## (100) NaBaAgSnSe4 surface (I-4), 7.4 Å film
mBEEF results
conduction band minimum below the vacuum level: 3.80 eV

## YSiO (R-3m), neutral O vacancy, 24-atom cell
GGA-PBEsol results
calculated largest energy gap near the Fermi level: 0.481 eV
calculated HOMO-LUMO energy gap ΔEHL: 0.157 eV

## dolomite-type SrMgC2O6
HSE results
calculated largest energy gap near the Fermi level: 7.101 eV
calculated HOMO-LUMO energy gap ΔEHL: 7.101 eV

## Ti2Pd2GaSb (I-42d), (110) surface, 4.3 Å film
LDA results
electron work function: 4.18 eV

## NbRhCoGa (I-4m2)
HSE results
C33: 367.8 GPa
C44: 101.7 GPa
Poisson's ratio from the Hill-averaged bulk and shear moduli: 0.316

## KLaSiS4 (P21), Pb dopant on a K site (Pb_{K}), 1 in 4
r²SCAN results
total spin magnetic moment of the cell: 1 μ_B
maximum local spin moment: 0.244 μ_B

## Mo5RuAgAl (Pmm2), neutral Ag monovacancy (V_{Ag}), 32-atom cell
GGA-PBEsol results
remark: doubtful: the average over energy may be far from the value at the Fermi level itself, and can even change the other way
electronic density of states near the Fermi level (within about 0.4 eV): 0.645 states/eV per atom

## (001) lithium superoxide surface (Pa-3), 9.6 Å film
HISS results
calculated minimum direct energy gap: 2.284 eV

## CrRu5 (Cm), (010) surface, 8.0 Å film
HSE results
electron work function: 4.34 eV

## Rb2Li2STe (P4mm)
vdW-DF-cx results
average volume per atom: 27.5 Å³ per atom

## K2SrBe2F8 (R-3m), Mg dopant on a Be site (Mg_{Be}), 1 in 8
MACE-MPA-0 (machine-learned potential) results
substitution energy E_sub: 0.55 eV

## TaWSe2Te2 (P3m1), neutral Se-on-Te antisite (Se_{Te}) (site 4 of 4), 36-atom cell, from the pure elements
SCAN+rVV10 results
remark: doubtful: it includes the strain energy of another functional's geometry
E_f: -0.65 eV